First-principles data

| Compound | System | Method | Remark | E_a from the start of the path [eV] | Energy of the transition state with respect to the infinitely separated reactants [eV] | max(E_later − E_earlier) over all pairs of states on the reaction pathway, desorption included [eV] |
|---|---|---|---|---|---|---|
| hydroxylated (101) face of α-cristobalite (SiO2) bearing 4.9 Q³ silanols per nm² | etch step (*O)3Zr(OH) + HF(g) → (*O)3ZrF + H2O(g) (HF replacing OH; Zr in place of the reacting Si atom), periodic slab with a lateral area of 1.63 nm² | HSE06-D3(BJ)//r²SCAN+rVV10 with a ωB97M-V cluster correction | r2SCAN+rVV10 missed its lab check on barriers; a barrierless path may exist; a higher saddle may lie on the way; the saddle covers only a later part of the step | 0.41 | -1.18 | 1.06 |